Computed values

At the PBEsol level, Zr-site Y (Y_Zr) in ordered Zr0.5Ti0.5C (R-3m) (substitution level 1/7) (remark: doubtful: it includes the strain energy of another functional's geometry) shows a substitution energy of 2.11 eV.
According to r²SCAN, Te-site Sb (Sb_Te) (next to 1 Ti and 2 V) in a sheet of TiVTe4 (substitution level 1/24) (remark: doubtful: it includes the strain energy of another functional's geometry) has a substitution energy of 1.16 eV.
At the PBE+D3(BJ) level, Si substituting for Bi in BiSbTe3 (R3m) (1 in 7) shows a substitution energy of 1.09 eV.
At the PET-MAD-S 1.6 (machine-learned potential) level, Ti-site Mo (Mo_Ti) in δ-titanium(III) nitride (substitution level 1/16) shows a substitution energy of 3.19 eV.
According to rVV10, Se-site Bi (Bi_Se) (next to 2 Ge and 1 Sn) in SnGe3SSe3 (Pm) (substitution level 1/12) has a substitution energy of 1.70 eV.
At the PBE level, As-site Se (Se_As) (site 1 of 2) in Ga3NAs2 (P3m1) (substitution level 1/8) (remark: doubtful: it includes the strain energy of another functional's geometry) shows a substitution energy of -0.51 eV.
At the r²SCAN level, Pb substituting for Mg in B2 MgSc (Pm-3m) (1 in 16) shows a substitution energy of -1.32 eV.
At the PBE level, Nb-site Ti (Ti_Nb) in niobium monophosphide (I4_1md) (substitution level 1/18) (remark: doubtful: it includes the strain energy of another functional's geometry) shows a substitution energy of -0.12 eV.
According to PET-OMat-S (machine-learned potential), Ag-site Au (Au_Ag) in AgAl (R-3m) (substitution level 1/16) has a substitution energy of -0.57 eV.
According to PBEsol, Sb substituting for S (next to 1 Mg and 3 Zn) in Mg2CdZnS4 (R3m) (1 in 16) has a substitution energy of 2.98 eV.
According to r²SCAN, Al-site Cd (Cd_Al) in lithium aluminum disulfide (P3m1) (substitution level 1/9) (remark: doubtful: it includes the strain energy of another functional's geometry) has a substitution energy of 1.84 eV.
According to r²SCAN, Sb-site Si (Si_Sb) (next to 2 S, 2 Se and 1 Te) in AsSb3STe2Se3 (Cm) (substitution level 1/9) (remark: doubtful: it includes the strain energy of another functional's geometry) has a substitution energy of 1.06 eV.
At the PET-OMat-S (machine-learned potential) level, Co-site Fe (Fe_Co) in Co3Si (P6_3/mmc) (substitution level 1/18) shows a substitution energy of -0.03 eV.
According to PET-OMat-S (machine-learned potential), Sb-site Mn (Mn_Sb) in Ga3SbS4 (I4/mmm) (substitution level 1/4) has a substitution energy of -1.08 eV.
According to PET-OMAD-S (machine-learned potential), Nb-site Mo (Mo_Nb) in Nb2CP MAX phase (substitution level 1/16) has a substitution energy of 1.14 eV.
At the PBE level, C-site Ge (Ge_C) in ordered Hf0.5Zr0.5C (R-3m) (substitution level 1/32) (remark: doubtful: it includes the strain energy of another functional's geometry) shows a substitution energy of 3.06 eV.
According to PET-MAD-S 1.6 (machine-learned potential), Si-site In (In_Si) (next to 6 Cu and 3 Sc) in ScCuSi (P-62m) (substitution level 1/9) has a substitution energy of 0.86 eV.
According to PBE+D3(BJ), Se-site I (I_Se) (site 2 of 2) in SnPt3S6Se2 (P3m1) (substitution level 1/6) has a substitution energy of 0.93 eV.
According to rVV10, Ta substituting for W (site 1 of 3) in W2Se3Te (Cm) (1 in 8) has a substitution energy of -0.90 eV.
According to r²SCAN, P-site S (S_P) (site 1 of 4) in ordered AlP0.8As0.2 (R3m) (substitution level 1/12) (remark: doubtful: it includes the strain energy of another functional's geometry) has a substitution energy of 0.59 eV.
At the PBE+D3(BJ) level, Hf-site Sc (Sc_Hf) in HfNbS4 (P-3m1) (substitution level 1/4) shows a substitution energy of 0.21 eV.
According to LDA, Sn-site As (As_Sn) in ordered Sn0.25Si0.75 (P-4m2) (substitution level 1/8) (remark: doubtful: it includes the strain energy of another functional's geometry) has a substitution energy of 0.15 eV.
According to PET-OMAD-S (machine-learned potential), Bi substituting for Ge (4-fold site) in Sn3Ge3N8 (Imm2) (1 in 6) has a substitution energy of 1.94 eV.
According to PBEsol, Sc substituting for Ta in Ta (Im-3m) (1 in 32) has a substitution energy of 0.92 eV.